DFT results

According to PBE+D3(BJ), a (0001) slab of beta-silicon nitride (5.8 Å slab) (remark: doubtful: it includes the strain energy of another functional's geometry) has a surface energy of 2.97 J/m². In the lab, Si3N4 (phase not stated) shows a mean surface energy of 1.8 J/m² (powder, clean, not oxidised).
At the PET-OMAD-S (machine-learned potential) level, a (001) slab of NbW2Si6 in Fmmm, orthorhombic (20.5 Å slab) shows a surface energy of 2.27 J/m².
At the EAM (force field) level, a (010) slab of WMo in Imma, orthorhombic (6.7 Å slab) shows a surface energy of 2.37 J/m².
At the PBEsol level, a (110) slab of NaCl-type hafnium carbide (9.8 Å slab) shows a surface energy of 3.91 J/m². When HfC (phase not stated) is measured, the mean surface energy is 2.13 J/m² (1723 K, multiphase equilibrium).
According to PBEsol, the (110) surface of zinc-blende GaP in F-43m (7.7 Å film) has a surface energy of 0.87 J/m². Experimentally, it has a surface energy of 1.9 J/m² (zinc-blende, (110) face).
According to PET-OMat-S (machine-learned potential), a (001) slab of HfSnSe4 in I41/a, tetragonal (13.7 Å slab) has a surface energy of 0.33 J/m².
According to PBEsol, a (010) slab of Be3ZnSTeSe2 in Cm, monoclinic (15.2 Å slab) (remark: doubtful: it includes the strain energy of another functional's geometry) has a surface energy of 0.69 J/m².
According to PBE+D3(BJ), a (0001) slab of phenacite-type germanium nitride (4.6 Å slab) (remark: doubtful: it includes the strain energy of another functional's geometry) has a surface energy of 2.24 J/m².
At the PBEsol+D3(BJ) level, a (11-20) slab of MgZn4S5 in R3m, rhombohedral (7.6 Å slab) (remark: doubtful: it includes the strain energy of another functional's geometry) shows a surface energy of 0.87 J/m².
According to PET-MAD-S 1.6 (machine-learned potential), a (010) slab of ThReB4 in Cmmm, orthorhombic (4.8 Å slab) has a surface energy of 2.46 J/m².
According to r²SCAN+D4, a (110) slab of cubic cadmium selenide in F-43m, cubic (11.0 Å slab) (remark: doubtful: it includes the strain energy of another functional's geometry) has a surface energy of 0.44 J/m².
According to PBEsol, the (11-20) surface of rhombohedral LaGaO3 in R-3c (5.5 Å film) has a surface energy of 0.98 J/m².